Computed values

We ran DFT (LDA) on Mo$_{2}$Cr$_{2}$CN$_{3}$ (No. 164) and found that its D(E) averaged from about 0.4 eV below to about 0.4 eV above E$_{F}$ is 0.522 states/eV per atom.

We ran vdW-DF-cx on LiCuZr$_{4}$Sb$_{6}$ (No. 121) and found that its D(E) averaged from about 0.4 eV below to about 0.4 eV above E$_{F}$ is 0.552 states/eV per atom.